Q: What does rev-vdW-DF2 with HSE06 band edges give for Sr at the Si position in 4H-SiC (P63mc, #186) (Wyckoff 2a site with 4 C neighbours, mean distance 1.88 Å, chemical potentials set to the elemental phases) (remark: not converged with the cell's size; not checked against measurements)?
A: The E_form (E_F at midgap) is 7.03 eV and the lowest-formation-energy charge state at midgap is -1 e.